First-principles data

crystal; symmetry; system; theory; remark; ionization potential [eV]
Ge₈Te₇Se(112̄0) surface; R3m; top layer Ge, then Ge₂Te₄, from the bulk band edges; HSE06; -; 4.72
BaRe₂O₈·H₂O(001) surface; P1̄; top layer 2 H, then 2 O, from the bulk band edges; HSE06; -; 8.16
SrCa₃Sn₂(001) surface; Pmc2₁; top layer Sr, then Ca, from the bulk band edges; r2SCAN; -; 2.16
B1 CsF(210) surface; -; top layer half a layer of CsF, then CsF, from the bulk band edges; HSE06; -; 6.72
calcite-type AlBO₃(011̄2) surface; R3̄c; top layer half a layer of BO, then O, from the bulk band edges; r2SCAN; -; 8.86
Ca3SeS2; P-3m1; (10-11) surface, ending in half a plane of Se over Ca, from the bulk band edges; r2SCAN; -; 5.38
Ba3SrTa2O9; P-3m1; (01-11) surface, ending in Ba over O, from the bulk band edges; r2SCAN; -; 4.12
Ca(H₂SO₄)₂(HSO₄)₂(011) surface; P1̄; top layer O (out of SO₃), then H, SO₂ (out of SO₃) and O, from the bulk band edges; HSE06; -; 10.07
Sr2FeTaO6; P21/c; (10-1) surface, ending in 2 O over O, from the bulk band edges; HSE06; -; 7.16
SrZn2F6; C2/m; (20-1) surface, ending in F over Zn, from the bulk band edges; r2SCAN; -; 8.16
BiCuPdS₃(100) surface; P2₁2₁2₁; top layer Bi, then half a layer of S, Bi, Cu, 2 Pd, Cu and 6 S, from the bulk band edges; HSE06; -; 4.42
BaY2O4; Pnma; (001) surface, ending in O over O and Ba, from the bulk band edges; r2SCAN; -; 5.09
Sr₃CaCu₄O₈(010) surface; Pmmm; top layer Sr₃CaO₄, then Cu₄O₄, from the bulk band edges; HSE06; -; 3.95
double perovskite Ca₂InNbO₆(001) surface; -; top layer Ca₂O₂, then 2 O, from the bulk band edges; r2SCAN; -; 5.15
K₃FeO₃(001) surface; C2/m; top layer half a layer of K, then K, from the bulk band edges; r²SCAN+U; The ionisation energy lies outside the usual range, so it may be wrong; 1.72
Sr2Cu2CoO2S2; I4/mmm; (001) surface, ending in half a plane of Cu over S, from the bulk band edges; r2SCAN; -; 5.07
ZnAl2O4 spinel; Fd-3m; (111) surface, ending in half a plane of Al over Zn, from the bulk band edges; HSE06; -; 5.42
LiCaUF8; I-4; (101) surface, ending in F over F and F, from the bulk band edges; HSE06; -; 9.59
YbHCl; P4/nmm; (001) surface, ending in Cl over Yb, from the bulk band edges; r2SCAN; -; 3.14
strontium fluorapatite (Sr₅(PO₄)₃F); -; (101̄0) surface plane, top layer Sr, then O, from the bulk band edges; r2SCAN; -; 6.05
Pr2O2Se; P-3m1; (01-11) surface, ending in O over Pr, from the bulk band edges; HSE06; 4f levels left out; 5.37
Sr₂Ca(BO₃)₂(112̄) surface; C2/m; top layer O, then SrO, from the bulk band edges; r2SCAN; -; 4.91
YAgSe₂(001) surface; P4̄2₁m; top layer 2 Se, then Y, from the bulk band edges; r2SCAN; -; 5.13
Ge₅Te₄S(010) surface; Imm2; top layer GeS, then Ge, from the bulk band edges; HSE06; -; 4.26